MgO (space group Fm-3m), N on O's site next to N on O's site, charge +3, spin 1/2, about C2v symmetry, nucleus: N with 1 N at 1.19 Å and 4 Mg at 1.98 to 2.51 Å, part of the defect, 1.19 Å from the atom with the most spin by PBEsol on HSE06 geometries -> isotropic ¹⁴N hyperfine coupling a 1.81 MHz, axial ¹⁴N hyperfine coupling b (A∥ = a + 2b) 23.4 MHz, quadrupole coupling eQVzz/h of ¹⁴N 5.52 MHz, net spin on the atom (in its Voronoi cell) 0.379 electrons
amorphous multicomponent oxide with In, Ga and Zn cations in a mole ratio of 2:1:3, O atom (bonded to 1 In and 2 Ga; 3.90 Å from the defect) at an O vacancy (charge +2; the missing O was bonded to 1 In, 1 Ga and 2 Zn; nearest metals Zn at 2.2 Å, Ga at 2.3 Å, Zn at 2.4 Å, In at 2.6 Å and Zn at 3.4 Å) by r2SCAN meta-GGA (remark: not checked against measurements; a learned potential made the glass; without the cell's charged background, about 0.2 eV higher per unit of positive charge; with the core hole its sign may differ) -> initial-state O 1s binding-energy shift (relative to its element's mean in the defect-free film) 0.03 eV, initial-state O 1s binding-energy shift (relative to the same atom without the defect) 0.41 eV
α-cristobalite SiO2(101) at a surface chlorine coverage of 4.9 nm⁻², O atom (in O3; bonded to O, and to Cl of the surface) of reacted O3 (turned into ClO3 (with Cl from the slab, on Si)), coverage 0.61 × 10¹⁴ cm⁻² by r2SCAN ΔSCF on r2SCAN+rVV10 geometries (remark: its lab check passed, but had no case like this; other products may be lower; less sure, as electrons probably drifted into a level that the hole pulls down) -> core-level O 1s binding energy (from the vacuum level of the adsorbate-free surface, calibrated to one measured line) 541.27 eV, core-level O 1s binding-energy shift (relative to the substrate's own line) 2.81 eV, final-state (screening) part of the O 1s shift (relative to the substrate's own line) -0.90 eV
the aqueous cleavage of the Ge-Si bond of Ge(OH)-Si at a corner of a ten-atom cage cut from silicon and capped with H, as on a (111) face, with Si elsewhere (a cluster model of SiGe) by OH⁻, 3 further explicit waters, etchant at 1 mol/L, associative path by r2SCAN-D4/SMD//B3LYP-D4 (remark: this method missed its lab check; ωB97M-V's barriers for Ge and SiGe are far above those from measured etch rates) -> Gibbs energy barrier at 25 °C (largest rise from the reactants or any minimum reached first) 82.8 kJ/mol, log10 of the Eyring rate per bond in s⁻¹ (25 °C, 1 mol/L of etchant) -1.7
Ni2Si (space group Pnma, no. 62), Hf impurity, element-rich limits at μi = μi(pure element) or where a vacancy formation energy reaches zero, other compounds neglected by optB86b-vdW on r2SCAN geometries (remark: the same calculation in r2SCAN missed its lab check) -> equilibrium activation energy of diffusion by Ni vacancies, from its most stable site (Ni-rich) 4.16 eV, equilibrium activation energy of diffusion by Ni vacancies, from its most stable site (Si-rich) 1.82 eV
ZrN(100) slab, initially bare, with S surface coverage of 7.2 atoms per square nanometre, 0.84 nm² supercell by r2SCAN+rVV10 (remark: a rebuilt layer, which a real surface needn't reach; the slab may be too thin) -> number of broken back bonds in the cell 12
reactant complex of the gas-phase protolysis Cu(hfac)(vtms) + H2O2 → Cu(vtms)(OOH) + Hhfac, singlet; Hhfac: hexafluoroacetylacetone (enol), hfac: hexafluoroacetylacetonate, vtms: vinyltrimethylsilane, SiC5H12 by ωB97X-D3(BJ) -> entropy at 298 K and 1 bar relative to the separated reactants -153.6 J/(mol K), total Hirshfeld charge on the first reactant's atoms -0.01 e
HfO2 (space group Pca21), La on Hf's site, charge +1, spin 1, about C1 symmetry by PBEsol on HSE06 geometries (remark: a lower, rearranged state exists; the defect's images may have set the spin's place; the electron may be partly the host's own) -> net spin on all the Hf atoms -0.04 electrons, net spin on all the La atoms 0.05 electrons, net spin on all the O atoms 1.99 electrons
InGaZnO4 in the amorphous phase, Zn atom (neighbours O at 1.95, 1.96, 2.04 and 2.10 Å; nearest metal Zn at 2.89 Å; 2.23 Å from the defect) at an O vacancy (charge +2; the missing O was bonded to 1 In, 1 Ga and 2 Zn; nearest metals Zn at 2.2 Å, Zn at 2.4 Å, Ga at 2.5 Å, In at 2.6 Å and Ga at 3.5 Å) by LAK ΔSCF on r2SCAN geometries (remark: not checked against measurements; a learned potential made the glass; without the cell's charged background, about 0.2 eV higher per unit of positive charge) -> core-level Zn 2p binding-energy shift (relative to its element's mean in the defect-free film) 0.54 eV
H3O⁺ acid-hydrolysis intermediate of In(OH)2(H2O)-PH2 (InP cluster) on the path to aqueous In-P bond cleavage, 6 further explicit waters, etchant at 1 mol/L, hydrolysis; at this point: with the bond whole and no new group other than water on the metal by ωB97M-V/SMD//B3LYP-D4 -> In-P Wiberg bond order (bond to the leaving group) 0.48, intrinsic atomic orbital charge on the central In 1.47 e, intrinsic atomic orbital charge on the leaving P 0.21 e
rutile (TiO2), Co incorporated on the Ti sublattice (CoTi), net spin moment: 4 μB for charge -1, 3 μB for charge -2 by HSE06 hybrid DFT (remark: the spin is unsure; depends on the cell's size; such barriers missed their lab check, and real ones can be far lower) -> classical capture barrier from the configuration-coordinate curves (electron capture at charge -1) 0.62 eV, Marcus capture barrier (electron capture at charge -1) 0.52 eV
β-Si3N4(0001) surface with 6.0 NH2 and 6.0 NH groups per nm², etch step (*N)2SiF2 + HF(g) + H2O(g) → (*N)SiF3 + *NH + H2O(g) (HF breaking the Si-N back bond, with H2O as the proton's relay; once the site has reacted with 1 HF; the site also has a dative bond to *NH2), 1.50 nm² supercell by transition-state theory on ωB97M-V//r2SCAN+rVV10 (remark: r2SCAN+rVV10 missed its lab check on barriers; a higher saddle may lie on the way; a lower path may exist) -> log10 of the rate constant of crossing the barrier in s⁻¹ (from the adsorbed state, 25 °C) -7.8, log10 of the rate constant of crossing the barrier in s⁻¹ (from the adsorbed state, 250 °C) 1.1, log10 of the rate constant of crossing the barrier in s⁻¹ (from the adsorbed state, 600 °C) 5.8